We ran DFT-LDA on VAu7Cu8 (I4/mmm, #139) (middle pair) (remark: doubtful: it includes the strain energy of another functional's geometry) and found that its interaction energy of the pair (negative for attraction) is -0.268 eV.

We ran PBEsol0 on Sr3V2AsO7 (Cm) (middle pair) (remark: doubtful: it includes the strain energy of another functional's geometry) and found that its interaction energy of the pair (negative for attraction) is -0.982 eV.

We ran DFT-LDA on Ga6Al3As5TeSb3 (P31m, #157) (middle pair) (remark: doubtful: it includes the strain energy of another functional's geometry) and found that its interaction energy of the pair (negative for attraction) is -0.020 eV.

When Cu4Zn2Sn2TeS5Se2 (P1) (far pair) is calculated with r²SCAN+D3(BJ)-ATM, the interaction energy of the pair (negative for attraction) is -0.125 eV.